Simulation summary

An O atom (bonded to 3 In and 1 Zn; 3.65 Å from the defect) at an O vacancy (charge +2; the missing O was bonded to 4 In; nearest metals In at 2.1 Å, In at 2.3 Å, In at 2.6 Å, In at 2.7 Å and Zn at 3.0 Å) in amorphous oxide of In and Zn in the atomic ratio 1:1 was studied in LAK on r2SCAN geometries (remark: such values missed their lab check; a learned potential made the glass; includes a lasting rearrangement of the glass; the sign means little, as η is near 1), where its ¹⁷O QCC (C_Q) equals 2.24 MHz. Within HSE06 on r2SCAN geometries, an O atom (bonded to 2 In and 1 Ga at 1.86 to 2.15 Å) in amorphous InGaZnO_x (In/Ga/Zn molar ratio 2/1/1) (defect-free, quenched sample 4) (remark: such values missed their lab check; a learned potential made the glass) is found to have a ¹⁷O QCC (C_Q) of 5.42 MHz.